Compound; Symmetry; Functional; r2SCAN gap without SOC [eV]
Ti3GeO7; P21/m; r2SCAN meta-GGA; 2.05
Ca2O(OH)2; P-3m1; r2SCAN meta-GGA; 4.64
TlCsIBr; R3m; r2SCAN meta-GGA; 3.49
BaAlF5; P21/c; r2SCAN meta-GGA; 8.34
ZrAg2Cl6; R-3; r2SCAN meta-GGA; 2.94
C8H9BrOS; P-1; r2SCAN meta-GGA; 3.29
Ca11Si9As16; P1; r2SCAN meta-GGA; 0.88
half-Heusler PtTiGe; -; r2SCAN meta-GGA; 1.09